Simulation summary

formula	system	functional	remark	relative electronic energy of the doublet state (quartet = 0) [eV]
gaseous FeI(CO)2	name: dicarbonyliodoiron	ωB97M-V//ωB97X-D3(BJ)	-	0.49
gaseous MoCl3(NCMe)	name: (acetonitrile)trichloromolybdenum	ωB97M-V//ωB97X-D3(BJ)	-	0.25
gaseous Ru(OAc)2⁺	quartet, cation of: bis(acetato)ruthenium	PBE0-D3(BJ)//ωB97X-D3(BJ)	-	0.36
gaseous IrMeCl2⁺	quartet, cation of: dichloro(methyl)iridium	PBE0-D3(BJ)//ωB97X-D3(BJ)	a ground state's spin is unsure	0.07